compound, symmetry, case, method, result
V4W3Mn, P4/mmm, "(110) surface, 4.2 Å film", DFT-r2SCAN, average nearest-neighbour interatomic distance 2.407 Å; z_max − z_min of the slab's atomic positions 2.046 Å; separation of the closest pair of atoms 2.234 Å
α-LiBi, -, "(110) surface, 21.3 Å film", DFT-PBEsol, average nearest-neighbour interatomic distance 3.081 Å; z_max − z_min of the slab's atomic positions 18.51 Å; separation of the closest pair of atoms 3.017 Å
hexagonal Ba₂TlPCl₂, #187, "(112̄0) surface, 6.6 Å film", DFT-r2SCAN, average nearest-neighbour interatomic distance 2.992 Å; z_max − z_min of the slab's atomic positions 4.523 Å; separation of the closest pair of atoms 2.849 Å
tetragonal vanadium phosphide, #109, "(100) surface, 14.1 Å film", DFT-r2SCAN, average nearest-neighbour interatomic distance 2.344 Å; z_max − z_min of the slab's atomic positions 12.71 Å; separation of the closest pair of atoms 2.228 Å
LaIrZn, Pnma, "(010) surface, 8.3 Å film", DFT-r2SCAN, average nearest-neighbour interatomic distance 2.635 Å; z_max − z_min of the slab's atomic positions 6.509 Å; separation of the closest pair of atoms 2.560 Å
cubic rubidium zirconium bromide Rb₂ZrBr₆, #225, "(111) surface, 12.3 Å film", DFT-HSE06, average nearest-neighbour interatomic distance 2.863 Å; z_max − z_min of the slab's atomic positions 9.337 Å; separation of the closest pair of atoms 2.607 Å
rhombohedral intermetallic AgCuNiSn, #166, "(101̄0) surface, 5.0 Å film", DFT-r2SCAN, average nearest-neighbour interatomic distance 2.510 Å; z_max − z_min of the slab's atomic positions 4.501 Å; separation of the closest pair of atoms 2.353 Å
tetragonal LaNiBN, #129, "(100) surface, 7.4 Å film", DFT-r2SCAN, average nearest-neighbour interatomic distance 1.855 Å; z_max − z_min of the slab's atomic positions 5.631 Å; separation of the closest pair of atoms 1.383 Å
tetragonal intermetallic VW, #129, "(001) surface, 12.2 Å film", DFT-r2SCAN, average nearest-neighbour interatomic distance 2.596 Å; z_max − z_min of the slab's atomic positions 10.25 Å; separation of the closest pair of atoms 2.535 Å
orthorhombic intermetallic Hf₆VZn₅, #65, "(010) surface, 20.8 Å film", DFT-PBEsol, average nearest-neighbour interatomic distance 2.757 Å; z_max − z_min of the slab's atomic positions 18.55 Å; separation of the closest pair of atoms 2.591 Å
tetragonal intermetallic CoCu₃Al₅, #119, "(100) surface, 4.0 Å film", DFT-PBEsol, average nearest-neighbour interatomic distance 2.400 Å; z_max − z_min of the slab's atomic positions 3.294 Å; separation of the closest pair of atoms 2.288 Å
ZrAgAl, -, "(001) film, about 11 Å thick (on the ordered crystal's own axes), with Hg for the outermost Ag", DFT-PBEsol, average nearest-neighbour interatomic distance 2.712 Å; separation of the outermost nuclei along the surface normal 9.055 Å; distance from a substituted site to the nearest host atom in the film 2.757 Å
GeO, Pmn21, "sheet, 4 layers", r2SCAN+rVV10, average nearest-neighbour interatomic distance 1.921 Å; separation of the outermost nuclei along the surface normal 15.74 Å; mean interlayer distance 4.530 Å
Ca2Ir2GaAl, C2/c, "(001) surface, 4.2 Å film", DFT-r2SCAN, average nearest-neighbour interatomic distance 2.574 Å; z_max − z_min of the slab's atomic positions 2.382 Å; separation of the closest pair of atoms 2.405 Å
orthorhombic titanium cobalt nickel silicide Ti₂CoNiSi₂, #26, "(010) surface, 20.7 Å film", DFT-r2SCAN, average nearest-neighbour interatomic distance 2.365 Å; z_max − z_min of the slab's atomic positions 19.34 Å; separation of the closest pair of atoms 2.227 Å
tetragonal Pb₅S₃Se₂, #139, "(110) surface, 9.0 Å film", DFT-HSE06, average nearest-neighbour interatomic distance 2.914 Å; z_max − z_min of the slab's atomic positions 6.010 Å; separation of the closest pair of atoms 2.851 Å
SrSeO3, P21/m, "(001) surface, 12.5 Å film", DFT-HSE06, average nearest-neighbour interatomic distance 1.879 Å; z_max − z_min of the slab's atomic positions 10.87 Å; separation of the closest pair of atoms 1.676 Å
La2AgF8, C2/m, "(010) surface, 16.9 Å film", DFT-r2SCAN, average nearest-neighbour interatomic distance 2.221 Å; z_max − z_min of the slab's atomic positions 16.86 Å; separation of the closest pair of atoms 2.057 Å
orthorhombic intermetallic RuNi₄, #71, "(001) surface, 12.4 Å film", DFT-r2SCAN, average nearest-neighbour interatomic distance 2.425 Å; z_max − z_min of the slab's atomic positions 11.02 Å; separation of the closest pair of atoms 2.392 Å
orthorhombic intermetallic Ni₄Al, #74, "(001) surface, 17.8 Å film", DFT-r2SCAN, average nearest-neighbour interatomic distance 2.356 Å; z_max − z_min of the slab's atomic positions 16.53 Å; separation of the closest pair of atoms 2.275 Å
trigonal intermetallic Ti₂Ru₃Ga, #164, "(101̄0) surface, 3.7 Å film", DFT-r2SCAN, average nearest-neighbour interatomic distance 2.467 Å; z_max − z_min of the slab's atomic positions 2.545 Å; separation of the closest pair of atoms 2.302 Å
intermetallic Zr₃Ag₅, -, "(110) surface slab, about 7 Å thick, with Au for the outermost Ag", DFT-PBEsol, average nearest-neighbour interatomic distance 2.823 Å; separation of the outermost nuclei along the surface normal 4.823 Å
InGaSeTe, P3m1, "sheet, 2 layers", HSE06+D3, average nearest-neighbour interatomic distance 2.626 Å; separation of the outermost nuclei along the surface normal 13.79 Å; mean interlayer distance 8.637 Å
RbCl2, I4/mmm, "(100) surface, 11.2 Å film", DFT-HSE06, average nearest-neighbour interatomic distance 2.669 Å; z_max − z_min of the slab's atomic positions 8.907 Å; separation of the closest pair of atoms 2.047 Å
rhombohedral Mg₂Cd₃SSe₄, #160, "(112̄0) surface, 4.2 Å film", DFT-HSE06, average nearest-neighbour interatomic distance 2.494 Å; z_max − z_min of the slab's atomic positions 2.685 Å; separation of the closest pair of atoms 2.361 Å
half-Heusler NiMnSb, #216, "(110) surface, 6.2 Å film", DFT-PBEsol, average nearest-neighbour interatomic distance 2.470 Å; z_max − z_min of the slab's atomic positions 4.335 Å; separation of the closest pair of atoms 2.389 Å
CoNiCu4, P3m1, "(11-20) surface, 6.2 Å film", DFT-PBEsol, average nearest-neighbour interatomic distance 2.404 Å; z_max − z_min of the slab's atomic positions 4.917 Å; separation of the closest pair of atoms 2.283 Å
tetragonal hafnium titanium nitride HfTiN₂, #141, "(001) surface, 6.5 Å film", DFT-r2SCAN, average nearest-neighbour interatomic distance 2.133 Å; z_max − z_min of the slab's atomic positions 4.538 Å; separation of the closest pair of atoms 2.052 Å
Zr3RhN, -, "(110) film, about 9 Å thick (on the ordered crystal's own axes), with Hf for the outermost Zr", DFT-PBEsol, average nearest-neighbour interatomic distance 2.267 Å; separation of the outermost nuclei along the surface normal 8.210 Å; distance from a substituted site to the nearest host atom in the film 2.035 Å
trigonal titanium nickel silicide TiNi₂Si₆, #164, "(101̄0) surface, 6.4 Å film", DFT-r2SCAN, average nearest-neighbour interatomic distance 2.316 Å; z_max − z_min of the slab's atomic positions 5.280 Å; separation of the closest pair of atoms 2.214 Å
PtPd5, P-6m2, "(11-20) surface, 8.2 Å film", DFT-r2SCAN, average nearest-neighbour interatomic distance 2.651 Å; z_max − z_min of the slab's atomic positions 6.774 Å; separation of the closest pair of atoms 2.588 Å
Co2Ni2Cu, P-3m1, "(10-10) surface, 4.3 Å film", DFT-PBEsol, average nearest-neighbour interatomic distance 2.319 Å; z_max − z_min of the slab's atomic positions 3.215 Å; separation of the closest pair of atoms 2.262 Å